surface-bound AlH2F on aluminum-terminated RuAl(100) by RPBE//rev-vdW-DF2 (remark: the same calculation in rev-vdW-DF2 missed its lab check on binding energies) → adsorption Gibbs free energy ΔG_ads(T, p) at T = 200 °C and p = 10 Pa, harmonic approximation -0.56 eV, adsorption Gibbs free energy ΔG_ads(T, p) at T = 300 °C and p = 10 Pa, harmonic approximation -0.29 eV, adsorption Gibbs free energy ΔG_ads(T, p) at T = 400 °C and p = 10 Pa, harmonic approximation -0.03 eV
I(ads) as an atomic adsorbate on Si-terminated NbSi2(10-12) by optB88-vdW//rev-vdW-DF2 (remark: the same calculation in rev-vdW-DF2 missed its lab check on binding energies) → adsorption Gibbs free energy ΔG_ads(T, p) at T = 200 °C and p = 10 Pa, harmonic approximation -1.77 eV, adsorption Gibbs free energy ΔG_ads(T, p) at T = 300 °C and p = 10 Pa, harmonic approximation -1.56 eV, adsorption Gibbs free energy ΔG_ads(T, p) at T = 400 °C and p = 10 Pa, harmonic approximation -1.36 eV
CH3CH2CH3* on Ir(111) by rev-vdW-DF2 (remark: this method missed its lab check on binding energies) → adsorption Gibbs free energy ΔG_ads(T, p) at T = 200 °C and p = 10 Pa, harmonic approximation 0.65 eV, adsorption Gibbs free energy ΔG_ads(T, p) at T = 300 °C and p = 10 Pa, harmonic approximation 0.88 eV, adsorption Gibbs free energy ΔG_ads(T, p) at T = 400 °C and p = 10 Pa, harmonic approximation 1.09 eV
MoOBr* on Mo(111) by RPBE//rev-vdW-DF2 (remark: the same calculation in rev-vdW-DF2 missed its lab check on binding energies) → adsorption Gibbs free energy ΔG_ads(T, p) at T = 200 °C and p = 10 Pa, harmonic approximation -4.10 eV, adsorption Gibbs free energy ΔG_ads(T, p) at T = 300 °C and p = 10 Pa, harmonic approximation -3.81 eV, adsorption Gibbs free energy ΔG_ads(T, p) at T = 400 °C and p = 10 Pa, harmonic approximation -3.51 eV
WO2F2* on W(110) by RPBE//rev-vdW-DF2 (remark: the same calculation in rev-vdW-DF2 missed its lab check on binding energies) → adsorption Gibbs free energy ΔG_ads(T, p) at T = 200 °C and p = 10 Pa, harmonic approximation -0.86 eV, adsorption Gibbs free energy ΔG_ads(T, p) at T = 300 °C and p = 10 Pa, harmonic approximation -0.58 eV, adsorption Gibbs free energy ΔG_ads(T, p) at T = 400 °C and p = 10 Pa, harmonic approximation -0.31 eV
SiCl3N(CH3)2 adsorbed on Sc/Si-terminated ScSi(010) (axes c < a < b) by optB88-vdW//rev-vdW-DF2 (remark: the same calculation in rev-vdW-DF2 missed its lab check on binding energies; some starts fell apart, so it may be short-lived) → adsorption Gibbs free energy ΔG_ads(T, p) at T = 200 °C and p = 10 Pa, harmonic approximation 0.16 eV, adsorption Gibbs free energy ΔG_ads(T, p) at T = 300 °C and p = 10 Pa, harmonic approximation 0.43 eV, adsorption Gibbs free energy ΔG_ads(T, p) at T = 400 °C and p = 10 Pa, harmonic approximation 0.69 eV
SiFI3/PtSi(011), Si-terminated, axes b < a < c by r²SCAN+rVV10//rev-vdW-DF2 (remark: the same calculation in rev-vdW-DF2 missed its lab check on binding energies; a pose with a barely broken bond is lower; some starts fell apart, so it may be short-lived) → adsorption Gibbs free energy ΔG_ads(T, p) at T = 200 °C and p = 10 Pa, harmonic approximation 0.65 eV, adsorption Gibbs free energy ΔG_ads(T, p) at T = 300 °C and p = 10 Pa, harmonic approximation 0.92 eV, adsorption Gibbs free energy ΔG_ads(T, p) at T = 400 °C and p = 10 Pa, harmonic approximation 1.19 eV
MoCl5/MoSi2(110) (tetragonal phase, Mo/Si-terminated) by RPBE//rev-vdW-DF2 (remark: the same calculation in rev-vdW-DF2 missed its lab check on binding energies) → adsorption Gibbs free energy ΔG_ads(T, p) at T = 200 °C and p = 10 Pa, harmonic approximation -2.33 eV, adsorption Gibbs free energy ΔG_ads(T, p) at T = 300 °C and p = 10 Pa, harmonic approximation -2.04 eV, adsorption Gibbs free energy ΔG_ads(T, p) at T = 400 °C and p = 10 Pa, harmonic approximation -1.74 eV